Computed values

## orthorhombic Na₂CdS₂ (Ibam, orthorhombic)
r2SCANh results
formation enthalpy: -1.09 eV atom⁻¹

## tetragonal KCuCdS₂ (I4̄m2, tetragonal)
r2SCAN results
formation enthalpy: -0.79 eV atom⁻¹

## hexagonal ZrTi₂ (P6₃/mmc, hexagonal)
PBE results
formation enthalpy: 0.13 eV atom⁻¹

## tetragonal NaHgBi (P4/nmm, tetragonal)
r2SCAN results
formation enthalpy: -0.22 eV atom⁻¹

## monoclinic CuAu₃S₂ (C2/c, monoclinic)
r2SCAN results
formation enthalpy: -0.13 eV atom⁻¹

## orthorhombic KSnI₃ (Cmcm, orthorhombic)
r2SCAN results
formation enthalpy: -1.00 eV atom⁻¹

## Rb2BaI4 (I-42d)
r2SCAN+rVV10 results
formation enthalpy: -1.88 eV atom⁻¹

## tetragonal LiHgAsO₄ (I4̄, tetragonal)
r2SCAN results
formation enthalpy: -1.34 eV atom⁻¹

## trigonal Ta₃ReRu₂ (P3̄m1, trigonal)
PBE results
formation enthalpy: -0.33 eV atom⁻¹

## rhombohedral Pb₂Mg(BO₃)₂ (R3̄m, rhombohedral)
r2SCAN+rVV10 results
formation enthalpy: -2.26 eV atom⁻¹

## tetragonal Ba₂HfMoO₆ (P4/mmm, tetragonal)
r2SCAN+U results
formation enthalpy: -3.19 eV atom⁻¹

## orthorhombic VRhP (Pnma, orthorhombic)
PBE results
formation enthalpy: -0.80 eV atom⁻¹

## monoclinic ordered In₀.₅Al₀.₅SiO₃ (C2, monoclinic)
r2SCAN results
formation enthalpy: -2.75 eV atom⁻¹

## monoclinic NiV₄S₈ (C2/m, monoclinic)
PBEsol results
formation enthalpy: -0.93 eV atom⁻¹

## orthorhombic Cs₂NiO₃ (Cmcm, orthorhombic)
r2SCAN+rVV10 results
formation enthalpy: -1.26 eV atom⁻¹

## Ta2CTe2 (P-3m1)
PBE results
formation enthalpy: -0.48 eV atom⁻¹

## tetragonal La₃Ce₄O₁₀Te₂ (I4mm, tetragonal)
PBE results
formation enthalpy: -3.18 eV atom⁻¹

## TiVC2 (R-3m)
r2SCAN results
formation enthalpy: -0.77 eV atom⁻¹

## tetragonal Ti₂AgCd (P4/mmm, tetragonal)
optB86b-vdW results
formation enthalpy: 0.04 eV atom⁻¹

## Mg2TeSe (I-42d)
PBE results
formation enthalpy: -1.06 eV atom⁻¹

## spinel Sn₃N₄ (Fd3̄m, cubic)
PBE results
formation enthalpy: 0.26 eV atom⁻¹

## BaCO3 (R3m)
PBE results
formation enthalpy: -2.27 eV atom⁻¹
experiment: BaCO3 (witherite, Pnma): formation enthalpy -291.3 kcal/mol (single crystal, 298 K)

## orthorhombic Li₂FeSiO₄ (Pmn2₁, orthorhombic)
r2SCAN results
formation enthalpy: -2.37 eV atom⁻¹

## orthorhombic Ti₃ZnGa₂Al₄ (Cmmm, orthorhombic)
r2SCAN results
formation enthalpy: -0.45 eV atom⁻¹